Q: What does MACE-MPA-0+D3(BJ) (machine-learned potential) give for a neutral P vacancy (next to 1 Al and 3 In) in CuPt-ordered InAlP2 (R3m) (28-atom cell, from the pure elements)?
A: The defect formation enthalpy ΔH_f is 1.8 eV.

Task: estimate the LDA result for a neutral As interstitial in InGa4AlAs6 (P3m1) (36-atom cell, from the pure elements) (remark: doubtful: it includes the strain energy of another functional's geometry).
Answer: defect formation enthalpy ΔH_f 2.2 eV

Task: estimate the r²SCAN result for a neutral Mo vacancy (12-fold site) in Mo3B2 (P4/mbm, No. 127) (30-atom supercell, Mo-rich conditions) (remark: doubtful: it includes the strain energy of another functional's geometry).
Answer: defect formation enthalpy ΔH_f 1.4 eV

Q: What does PBE+D3(BJ) give for a neutral S vacancy (next to 3 W) in VWS4 (P-6m2, No. 187) (24-atom supercell, elemental reference states)?
A: The defect formation enthalpy ΔH_f is 3.5 eV.

Task: estimate the PET-OMat-S (machine-learned potential) result for a neutral Si vacancy (site 3 of 3) in ordered Ge0.7Si0.3 (Cm, No. 8) (30-atom supercell, Ge-rich conditions).
Answer: defect formation enthalpy ΔH_f 2.8 eV

Q: What does SevenNet-0 (machine-learned potential) give for a neutral As vacancy in Al6As2PSb3 (P31m, No. 157) (36-atom supercell, elemental reference states)?
A: The defect formation enthalpy ΔH_f is 2.6 eV.

Q: What does PBE give for a neutral Zn vacancy (4-fold site) in Zn2Ni3O8 (P63mc, No. 186) (26-atom supercell, elemental reference states)?
A: The defect formation enthalpy ΔH_f is 4.6 eV.

Q: What does RPBE give for a neutral Ti vacancy in TiWAl6 (P4/mmm) (32-atom cell, from the pure elements) (remark: doubtful: it includes the strain energy of another functional's geometry)?
A: The defect formation enthalpy ΔH_f is 2.7 eV.